{"formula": "cubic InAl3P4", "sg": "P-43m", "xc": "DFT (PBEsol)", "average volume per atom [Å3/atom]": 22}
{"formula": "AgSO4", "sg": "P-1", "xc": "r2SCAN meta-GGA", "mean density of states in a window of roughly ±0.4 eV centred on EF [states/eV per atom]": 0.316}
{"formula": "orthorhombic Ta4NbBi", "sg": "Amm2", "xc": "SevenNet-l3i5 (machine-learned potential)", "remark": "doubtful: it relaxed to a cell whose proportions differ from the given one's by over 8%", "isotropic shear modulus μ (Hill approximation) [GPa]": 18.49, "Young's modulus E in the Hill approximation [GPa]": 53.52, "Γ-point frequency of the computational cell's topmost phonon branch [cm^-1]": 161.5, "mixing energy relative to Nb5Bi and Ta5Bi in the Cmmm structure [meV/atom]": 11.02, "νH": 0.447, "polycrystalline longitudinal elastic wave velocity vl [km/s]": 3.626}
{"formula": "tetragonal BaSrCa2P2O", "sg": "I4mm", "xc": "MS2", "average volume per atom [Å3/atom]": 24}
{"formula": "hexagonal FeTe (iron telluride)", "sg": "P63/mmc", "case": "on the lattice of PdTe", "xc": "HISS", "remark": "without LO-TO splitting", "highest Γ-point phonon frequency [cm^-1]": 213}
{"formula": "trigonal Ni9In2Sb", "sg": "P-3m1", "xc": "AM05", "total magnetic moment per atom [μB/atom]": 0.0}
{"formula": "tetragonal Co5Al4Ge", "sg": "P4/mmm", "case": "+1% uniaxial strain along [001], other dimensions held", "xc": "DFT (PBEsol)", "mean density of states in a window of roughly ±0.2 eV centred on EF [states/eV per atom]": 0.506, "spin polarisation in the vicinity of the Fermi level [%]": 24.91, "largest on-site spin moment [μB]": 0.563, "E_strain [meV/atom]": 0.894, "uniaxial stress σ (positive in tension) [GPa]": 2.666}
{"formula": "orthorhombic SrZrO3 (strontium zirconate)", "sg": "Pnma", "case": "+2.25% shear strain between [010] and [100]", "xc": "DFT (PBEsol)", "remark": "without LO-TO splitting", "highest Γ-point phonon frequency [cm^-1]": 776}